Computed values

Crystal, Symmetry, Case, Theory, Mean NN distance [Å], Geometric slab thickness excluding atomic radii [Å], Separation of the closest pair of atoms [Å]
TiSi2-type TiGe2, -, "(001) face, 6.6 Å thin film", PBEsol, 2.639, 4.583, 2.578
Cd2HgS2Se, "P3m1, no. 156", "(11-20) face, 8.5 Å thin film", PBE, 2.535, 7.092, 2.501